Simulation summary

| Compound | Space group | Method | Remark | Polycrystalline longitudinal sound velocity [km s⁻¹] | Polycrystalline transverse sound velocity [km s⁻¹] | Debye temperature (elastic) [K] | experimental value |
|---|---|---|---|---|---|---|---|
| ordered Sn0.375Si0.375Ge0.25 | Cm | PET-MAD-S 1.6 (machine-learned potential) | - | 4.591 | 2.557 | 285.4 | - |
| coloradoite (mercury telluride) | - | PET-OMAD-S (machine-learned potential) | - | 2.501 | 1.061 | 109.5 | longitudinal speed of sound 2.76 km/s (298 K), Debye temperature 143 K (zincblende, T → 0 limit, from elastic constants, ultrasonic pulse superposition) |
| SnSi2GeO8 | P2 | DFT-PBEsol | - | 8.660 | 4.794 | 761.4 | - |
| AlInGa2S6 | R3 | DFT-PBEsol | - | 5.796 | 2.877 | 361.7 | - |
| cubic perovskite CsHgCl3 | - | DFT-PBE | doubtful | 2.968 | 1.442 | 152.7 | - |
| rock-salt lead selenide | Fm-3m | optB88-vdW | - | 3.257 | 1.875 | 197.3 | longitudinal speed of sound 3200 m/s (300 K, ultrasonic pulse-echo), transverse speed of sound 1750 m/s (300 K, ultrasonic pulse-echo), Debye temperature 141 K (rock-salt) |
| Al8N2As4SbP | Fmm2 | MACE-MPA-0 (machine-learned potential) | - | 5.966 | 2.870 | 356.1 | - |
| V4ON3 | Pm-3m | DFT-r2SCAN | - | 8.816 | 4.460 | 723.6 | - |